HISS run on near-interfacial C-site P in the SiO₂/4H-SiC(112̄0) system, 2.1 Å from interface 1, 4H-SiC side (remark: one site in one model; the same calculation in HSE06 missed its lab check) finished: E_t − E_v (+1/0), 4H-SiC = 1.56 eV, E_t − E_v (0/-1), 4H-SiC = 2.75 eV